Simulation summary

We ran rev-vdW-DF2 on Lu2S3 (R-3m) (-1% biaxial strain in the (0001) plane) and found that its mean atomic volume is 24 Å^3/atom. We ran HSE06 hybrid DFT on TaW2Ti4Cu2 (#12) and found that its average DOS within approximately ±0.2 eV of the Fermi level is 0.713 states/eV per atom. We ran SevenNet-0 (machine-learned potential) on LaNi2Sb2 (#139) and found that its formation energy from the elements is -0.7 eV/atom. We ran GGA-PBEsol on AuFeClBr3 (#1) and found that its largest atomic spin magnetic moment is 3.578 μB. We ran PBEsol+SOC on Hf2FeIr3 (Cmmm) and found that its magnetic moment is 0.4 μB per atom. When NbZrGe2O8 (#111) is calculated with TASK, the average DOS within approximately ±0.4 eV of the Fermi level is 0.145 states/eV per atom. When TiCoIrAl (#93) (on the lattice of TiCoNiAl) is calculated with r2SCAN meta-GGA, the aggregate shear-wave velocity V_S is 3.386 km s⁻¹ and the elastic Debye temperature θ_D is 487.7 K. When VMoPd8 (P4/m) is calculated with AM05 (remark: doubtful: it includes the strain energy of another functional's geometry), the formation energy from the elements is -0.2 eV/atom.